Calculated properties

Within DFT (PBEsol), BaSI [Immm] (remark: without LO-TO splitting) is found to have a highest optical phonon frequency at Γ of 490 1/cm.
B₂BrI₅ [Pm] (at a pressure of 8 GPa) was studied in HSE06+D3 (remark: without LO-TO splitting), where its highest optical phonon frequency at Γ equals 799 1/cm.
Within DFT (PBEsol), TaNb₇ [P4/mmm] (remark: without LO-TO splitting) is found to have a highest optical phonon frequency at Γ of 218 1/cm.
Within PET-OMAD-S (machine-learned potential), YTaAs [I4/mmm] (remark: without LO-TO splitting) is found to have a highest optical phonon frequency at Γ of 217 1/cm.
Sn₃Ge₂C [I-4m2] (ε_[001] = +2%, uniaxial) was studied in DFT (r2SCAN) (remark: without LO-TO splitting), where its highest optical phonon frequency at Γ equals 453 1/cm.
Within SevenNet-0 (machine-learned potential), Ga5N2As2Sb [R3m] (+1% biaxial strain in the (0001) plane) (remark: without LO-TO splitting) is found to have a highest optical phonon frequency at Γ of 511 1/cm.
Co₄HfNbSi₄ [Cmmm] was studied in DFT (r2SCAN) (remark: without LO-TO splitting), where its highest optical phonon frequency at Γ equals 547 1/cm.
Cu2HgSiS2Se2 [Fmm2] was studied in PET-OMAD-S (machine-learned potential) (remark: without LO-TO splitting), where its highest optical phonon frequency at Γ equals 457 1/cm.
Ti₂ZnAl [I4/mmm] was studied in HSE12 (remark: without LO-TO splitting), where its highest optical phonon frequency at Γ equals 319 1/cm.
Within hybrid DFT (HSE06), Co₂N [Pnnm] (under biaxial strain of +0.8% in the (001) plane) (remark: without LO-TO splitting) is found to have a highest optical phonon frequency at Γ of 639 1/cm.
Ba2MgCaSe4 [P2/m] was studied in DFT (r2SCAN) (remark: without LO-TO splitting), where its highest optical phonon frequency at Γ equals 221 1/cm.
Within hybrid DFT (HSE06), CuAuIn₂ [P4/mmm] (at a pressure of 10 GPa) (remark: without LO-TO splitting) is found to have a highest optical phonon frequency at Γ of 228 1/cm.
glaserite-type K₃ScV₂O₈ was studied in DFT (PBEsol) (remark: without LO-TO splitting), where its highest optical phonon frequency at Γ equals 956 1/cm.
Within PET-MAD-S 1.6 (machine-learned potential), HfSiGe₂O₈ [Pmmm] (remark: without LO-TO splitting) is found to have a highest optical phonon frequency at Γ of 935 1/cm.
KLa₂NbO₆ [C2/m] (under biaxial strain of -1.5% in the (010) plane) was studied in PET-OMat-S (machine-learned potential) (remark: without LO-TO splitting), where its highest optical phonon frequency at Γ equals 775 1/cm.
Within HSE06+D3(BJ), LuH₂Cl [R-3m] (fixed LuH₂Br cell) (remark: without LO-TO splitting) is found to have a highest optical phonon frequency at Γ of 1347 1/cm.
Within HSE12, Ga₄PN₂Sb [P-4m2] (remark: without LO-TO splitting) is found to have a highest optical phonon frequency at Γ of 532 1/cm.
In₄GaP₂Sb₃ [R3m] (under biaxial strain of -1% in the (0001) plane) was studied in DFT (r2SCAN) (remark: without LO-TO splitting), where its highest optical phonon frequency at Γ equals 338 1/cm.
CuSn₃O₄ [Amm2] (fixed CdSn₃O₄ cell) was studied in rVV10 (remark: without LO-TO splitting), where its highest optical phonon frequency at Γ equals 484 1/cm.
Within DFT (r2SCAN), Al₂BP₃ [P3m1] (at a pressure of 1.5 GPa) (remark: without LO-TO splitting) is found to have a highest optical phonon frequency at Γ of 719 1/cm.
Tl₂O₂ClI [Pmm2] was studied in rVV10 (remark: without LO-TO splitting), where its highest optical phonon frequency at Γ equals 509 1/cm.
HgScAu₂Si₂ [P-6m2] (under biaxial strain of +3% in the (0001) plane) was studied in hybrid DFT (HSE06) (remark: without LO-TO splitting), where its highest optical phonon frequency at Γ equals 300 1/cm.
Within PET-OMat-S (machine-learned potential), LaRuSi3 [I4mm] (remark: without LO-TO splitting) is found to have a highest optical phonon frequency at Γ of 376 1/cm.
NiHf [P2₁/m] was studied in BEEF-vdW (remark: without LO-TO splitting), where its highest optical phonon frequency at Γ equals 219 1/cm.
YNi₄Cu [F-43m] was studied in hybrid DFT (HSE06) (remark: without LO-TO splitting), where its highest optical phonon frequency at Γ equals 338 1/cm.
Within DFT (PBEsol), In₃Ga₂P₄As [Imm2] (under biaxial strain of -1.5% in the (001) plane) (remark: without LO-TO splitting) is found to have a highest optical phonon frequency at Γ of 353 1/cm.
Within SG4, hexagonal close-packed Lu (remark: without LO-TO splitting) is found to have a highest optical phonon frequency at Γ of 125 1/cm.
B₆P [R-3m] (at a pressure of 15 GPa) was studied in DFT (PBEsol) (remark: without LO-TO splitting), where its highest optical phonon frequency at Γ equals 1147 1/cm.
Within DFT (PBEsol), SrAgO₂ [C2/m] (ε_[001] = +2.4%, uniaxial) (remark: without LO-TO splitting) is found to have a highest optical phonon frequency at Γ of 517 1/cm.
Sr₆Ag₃AlSn₂ [C2] (+2% strain along [001], no Poisson relaxation) was studied in DFT (PBEsol) (remark: without LO-TO splitting), where its highest optical phonon frequency at Γ equals 216 1/cm.
Within DFT (PBEsol), Nb₈AsP₇ [Cmm2] (at a pressure of 3 GPa) (remark: without LO-TO splitting) is found to have a highest optical phonon frequency at Γ of 418 1/cm.
Within MACE-MPA-0 (machine-learned potential), NaVCl₃ [P6₃/mmc] (remark: not the ground state; without LO-TO splitting) is found to have a highest optical phonon frequency at Γ of 283 1/cm.